When TeZn in F-43m (fully relaxed (111)[-1-12] shear deformation) is calculated with r2SCAN meta-GGA, the strain normal to the plane (at 21% shear strain) is 1.4 %, the strain normal to the plane (at 24.5% shear strain) is 2.1 %, the strain normal to the plane (at 28% shear strain) is 2.9 %, the strain normal to the plane (at 31.5% shear strain) is 4.0 %, the strain normal to the plane (at 33.2% shear strain) is 4.6 % and the strain normal to the plane (at 35% shear strain) is 5.8 %.

We ran r2SCAN meta-GGA on AlTi in P4/mmm (CuAu-type (L1₀), relaxed shear in the (111)[11-2] slip system) (remark: run without spin, though a magnetic state lies lower at the highest stress; past the first instability in r2SCAN) and found that its strain normal to the plane (at 14% shear strain) is 0.8 %, its strain normal to the plane (at 17.5% shear strain) is 1.1 %, its strain normal to the plane (at 21% shear strain) is 1.3 %, its strain normal to the plane (at 22.8% shear strain) is 1.4 % and its strain normal to the plane (at 24.5% shear strain) is 1.4 %.